elementary step cyclo[CH2CH2CH2CH2CHCH]* → cyclo[CH2CH2CH2CHCHCH]* + H* on the Cu(111) surface by RPBE//rev-vdW-DF2 (remark: not checked against measurements) → ΔrE for separately adsorbed species 0.94 eV
a-SiO2 slab with 4.1 surface OH per nm², reaction C4H7O2* + H* → C3H8 + CO2* at a full inhibitor layer of butanoic acid (bound by nPrCOOH + OH* → C4H7O2* + H2O; 3.4 per nm²), 1.45 nm² cell by optB88-vdW//r2SCAN+rVV10 (remark: r2SCAN+rVV10 missed its lab check on layers' densities and losses; one patch of a glass that a learned potential made; the gaseous product is hardly bound there; the slab has a lower form) → reaction energy before product desorption 2.52 eV
CHC* → C2* + H* on Ru(0001) already carrying 7.9 × 10¹⁴ CO/cm², 1.02 nm² cell by RPBE//rev-vdW-DF2 (remark: not checked against measurements) → ΔrE for separately adsorbed species 0.80 eV
the reaction (CH3)3CNH2* → CH3C(CH2)(CH3)NH2* + H* on Mo(110) by RPBE//rev-vdW-DF2 (remark: not checked against measurements) → ΔrE for separately adsorbed species -0.25 eV
loss of one H atom from adsorbed CCHCHCHCCHCH2CO to the Rh(211) surface, leaving CCHCHCHCCCH2CO* and H* by rev-vdW-DF2 (remark: not checked against measurements) → ΔrE for separately adsorbed species -0.10 eV
loss of one O atom from adsorbed CCO to the Ir(211) surface, leaving C2* and O* by optB88-vdW//rev-vdW-DF2 (remark: not checked against measurements) → ΔrE for separately adsorbed species -0.33 eV
amorphous Si3N4 with surface densities of 4.3 NH2 and 4.3 NH per nm², reaction [C4H7O2]* + MoO2Cl2 → Cl* + [C4H7O2]MoO2Cl at a full inhibitor layer of butanoic acid (bound by nPrCOOH + NH2* → C4H7O2* + NH3; 4.3 per nm²), less one molecule per cell,, 1.16 nm² cell by HSE06-D3(BJ)//r2SCAN+rVV10 (remark: not checked against measurements; its edge-sharing tetrahedra may be unusually reactive; one patch of a glass that a learned potential made; the slab has a lower form) → ΔE_rxn (separated reactants → adsorbed products) -0.27 eV, ΔE_rxn (separated reactants → separated products) 0.62 eV
C2H2(ads) → CHC(ads) + H(ads) on Ni-terminated δ-Ni2Si(100) (axes b < a < c) by r2SCAN+rVV10//rev-vdW-DF2 (remark: not checked against measurements) → ΔrE for separately adsorbed species 0.60 eV